DFT results

Within ωB97X-D3(BJ), the product complex of the gas-phase silylation Rh(EtCp)(cod) + SiH4 → Rh(SiH3)(cod) + EtCpH (singlet; EtCpH: 1-ethylcyclopentadiene, cod: 1,5-cyclooctadiene) is found to have a S − S(separated reactants) at 298 K and 1 bar of -168.0 J/(mol K), a r(C–Si) for the extra bond linking the two reactants of 3.07 angstrom, a Mayer bond order (MBO) of the additional C–Si bond linking the reactants of 0.13 and a Hirshfeld fragment charge (first reactant) of 0.18 e.
Within ωB97X-D3(BJ), an intermediate of the gas-phase ligand exchange Ni(CH2CHCH2)Cp + SiF4 → NiCpF + SiF3CH2CHCH2 (2S+1 = 1, both reactant-side and product-side bonds present) is found to have a S − S(separated reactants) at 298 K and 1 bar of -168.8 J/(mol K) and a Hirshfeld fragment charge (first reactant) of 0.39 e.
the reactant complex of the gas-phase ligand exchange Pt(CH2CHCH2)2 + Si2H6 → PtH(CH2CHCH2) + CH2CHCH2SiH2SiH3 (singlet) was studied in ωB97X-D3(BJ), where its S − S(separated reactants) at 298 K and 1 bar equals -147.7 J/(mol K), its r(Pt–Si) for the extra bond linking the two reactants equals 2.33 angstrom and its Hirshfeld fragment charge (first reactant) equals 0.16 e.
the product complex of the gas-phase protolysis MnCp2 + CH3SH → Mn(CH3S)Cp + CpH (sextet) was studied in ωB97X-D3(BJ) (remark: a ground state's spin is unsure), where its S − S(separated reactants) at 298 K and 1 bar equals -138.2 J/(mol K).